1. IrSnAs (P2_1/c, #14): r2SCAN nearest neighbours (Ir–As) 2.41 Å, nearest neighbours (Ir–Sn) 2.70 Å